Calculated properties

crystal & space group & system & theory & remark & result \\
\hline
rhombohedral Mo$_{2}$V$_{3}$ & R$\bar{3}$m, rhombohedral & - & LDA & - & lowest q = 0 optical phonon frequency ν$_{opt}$ (minus sign if imaginary) 211.4 cm-1 \\
monoclinic Cu$_{2}$GaInSe$_{2}$Te$_{2}$ & C2, monoclinic & under biaxial strain of +3% in the (001) plane & HSE06 & - & calculated E$_{g}$ 0.80 eV \\
trigonal AlGa$_{7}$N$_{8}$ & P3m1, trigonal & - & PBEsol & - & average κ$_{L}$ at 300 K 128.5 W/(m K); κ$_{ph}$(300 K) perpendicular to the c axis 127.2 W/(m K); lattice thermal conductivity parallel to c (300 K) 131.1 W/(m K); average lattice thermal conductivity of the isotopically pure crystal at 300 K 138.7 W/(m K) \\
rhombohedral Al$_{2}$InN$_{4}$Sc & R3m, rhombohedral & under biaxial strain of +1.5% in the (0001) plane & LDA & - & energy relative to the unstrained structure 7.174 meV per atom; mean in-plane normal stress in the tension-positive convention 7.894 GPa \\
orthorhombic Ba$_{2}$SSe$_{2}$ & Cmc2$_{1}$, orthorhombic & - & r2SCAN & doubtful & conduction-band effective mass 0.50 m_0 \\
Ga5AlPBi5 & P3m1 & - & PBEsol & - & average volume per atom 29.7 Å3/atom \\
rhombohedral Cl$_{6}$Na$_{2}$RbRh & R3, rhombohedral & - & HSE06 & - & calculated direct band gap 3.634 eV \\
orthorhombic Nb$_{6}$TiZr$_{2}$ & Fmmm, orthorhombic & at 9 GPa & r2SCAN & without LO-TO splitting & top zone-centre optical mode 202 cm-1 \\
rhombohedral Sb$_{2}$SnTe$_{4}$ & R$\bar{3}$m, rhombohedral & - & LDA & - & calculated E$_{g}$ 0.16 eV \\
MgMoN2 & P63/mmc & at 6 GPa & HSE06 & - & calculated E$_{g}$ 1.33 eV \\
cubic Pd$_{3}$Zn & Pm$\bar{3}$m, cubic & under biaxial strain of -1.5% in the (001) plane & r2SCAN & without LO-TO splitting & top zone-centre optical mode 227 cm-1 \\
Fr2TlGaCl6 & Fm-3m & - & PBEsol & - & average volume per atom 30.8 Å3/atom \\
tetragonal AuPd$_{2}$Zn$_{3}$ & P4/mmm, tetragonal & - & PBEsol & without LO-TO splitting & top zone-centre optical mode 208 cm-1 \\
AgIn2SnBi & P3m1 & - & MACE-MPA-0 (machine-learned potential) & - & polycrystalline shear modulus in the Voigt-Reuss-Hill approximation 7.92 GPa; polycrystalline Young's modulus (Hill) 22.28 GPa; elastic tensor component C$_{11}$ 46.37 GPa; elastic tensor component C$_{12}$ 35.55 GPa; elastic tensor component C$_{13}$ 35.59 GPa; elastic tensor component C$_{33}$ 55.27 GPa \\
orthorhombic MgMn$_{2}$Se$_{2}$Te & Imm2, orthorhombic & in the unit cell of MgZn$_{2}$Se$_{2}$Te & HSE06 & - & magnetic moment per atom 1.67 μB per atom \\
monoclinic Au$_{2}$K$_{2}$Te$_{4}$Th & C2/m, monoclinic & - & PBEsol & - & b 4.543 Å; lattice parameter c 8.145 Å; density 6.761 g/cc; mean NN distance 2.935 Å; angle β between the conventional lattice vectors a and c 115.3 ° \\
orthorhombic GeMg$_{2}$N$_{4}$Sn & Pmn2$_{1}$, orthorhombic & - & LDA & - & average volume per atom 12.4 Å3/atom \\
rhombohedral COZr$_{2}$ & R$\bar{3}$m, rhombohedral & under uniaxial strain of -1% in the [0001] direction & HISS+SOC & - & average volume per atom 12.4 Å3/atom \\
tetragonal CoNi$_{2}$Pt$_{5}$ & I4/mmm, tetragonal & - & PBEsol+DMFT & - & calculated E$_{g}$ 0.00 eV \\
rhombohedral N$_{2}$YZr & R$\bar{3}$m, rhombohedral & - & MACE-MPA-0 (machine-learned potential) & - & formation energy from the elements -1.77 eV/atom \\
C2ClNO & P-1 & at 3 GPa & HSE06+D3(BJ) & without LO-TO splitting & top zone-centre optical mode 2376 cm-1 \\
orthorhombic Ag$_{2}$RuW & Amm2, orthorhombic & - & rev-vdW-DF2 & - & average volume per atom 16.0 Å3/atom \\
Ga3Al2P3Sb2 & Imm2 & -1% biaxial strain in the (001) plane & rev-vdW-DF2 & - & calculated E$_{g}$ 0.33 eV \\
rhombohedral Hg$_{2}$Se$_{4}$TeZn$_{3}$ & R3m, rhombohedral & ε$_{biax}$ = +1% in the (0001) plane, all other strains zero & Stillinger-Weber (force field) & without LO-TO splitting & top zone-centre optical mode 310 cm-1 \\
trigonal ReSeTe$_{3}$Zr & P3m1, trigonal & - & HSE06 & - & N(E) within ~0.2 eV of E$_{F}$ 0.386 states/eV per atom \\
tetragonal CoHf$_{2}$ & I4/mcm, tetragonal & - & PET-OMat-S (machine-learned potential) & - & bulk modulus B$_{0}$ 133 GPa \\
tetragonal AgAl$_{2}$AuSe$_{4}$ & I$\bar{4}$, tetragonal & - & PBEsol & - & formation energy from the elements -0.50 eV/atom \\
rhombohedral Nb$_{5}$Ti$_{2}$ & R$\bar{3}$m, rhombohedral & - & PBEsol & without LO-TO splitting & top zone-centre optical mode 226 cm-1 \\
trigonal S$_{2}$SeTeZr$_{2}$ & P3m1, trigonal & - & rVV10 & - & N(E) within ~0.2 eV of E$_{F}$ 0.276 states/eV per atom; polycrystalline shear modulus in the Voigt-Reuss-Hill approximation 20.41 GPa; polycrystalline Young's modulus (Hill) 51.01 GPa; elastic tensor component C$_{11}$ 96.36 GPa; elastic tensor component C$_{12}$ 20.74 GPa; elastic tensor component C$_{13}$ 12.89 GPa \\
tetragonal BaFNaS & P4/nmm, tetragonal & under uniaxial strain of +3.6% in the [001] direction & AM05 & - & calculated direct band gap 3.184 eV \\
orthorhombic Ta$_{3}$W & Cmcm, orthorhombic & in the unit cell of V$_{3}$W & LDA & - & N(E) within ~0.2 eV of E$_{F}$ 0.811 states/eV per atom \\
MgPb2SnTe4 & C2/m & at 3 GPa & rMS-RPBEl & - & average volume per atom 30.1 Å3/atom \\